DFT results

interstitial H near the interface of pseudomorphic Si on Si0.75Ge0.25(001), depth 4.1 Å in Si<sub>0.75</sub>Ge<sub>0.25</sub> (interface 1), 2-fold Si coordination for q = +1, 1-fold for q = -1
functional: HSE06 hybrid DFT
remark: one site in one model; a metastable level; this method missed its lab check
vertical trap level above E<sub>V</sub> of Si<sub>0.75</sub>Ge<sub>0.25</sub>, charge state +1 → 0: 0.77 eV
lattice relaxation energy following the vertical +1 → 0 transition: 0.05 eV
vertical trap level above E<sub>V</sub> of Si<sub>0.75</sub>Ge<sub>0.25</sub>, charge state 0 → +1: 0.66 eV
lattice relaxation energy following the vertical 0 → +1 transition: 0.05 eV
offset ΔQ of the potential energy minima in the configuration coordinate diagram, +1/0: 0.9 amu^½ Å

O interstitial near the interface between HfO<sub>2</sub>/SiO<sub>2</sub> and Si<sub>0.75</sub>Ge<sub>0.25</sub>(001) strained to Si, 0.0 Å into the Si0.75Ge0.25 from interface 1, the upper (001) face of Si0.75Ge0.25 against SiO2, bonded to 2 Si at charge 0, bonded to 2 Si at charge -2
functional: HSE06 hybrid DFT
remark: one site in one model; one charge is only metastable; its rebonding leaves an atom further out short of a bond; the defect moves or rebonds away from this site; not converged with the cell's size; this method missed its lab check; includes rebonding
vertical trap level above E<sub>V</sub> of Si<sub>0.75</sub>Ge<sub>0.25</sub>, charge state -1 → 0: 0.44 eV
lattice relaxation energy following the vertical -1 → 0 transition: 2.57 eV
offset ΔQ of the potential energy minima in the configuration coordinate diagram, 0/-1: 14.7 amu^½ Å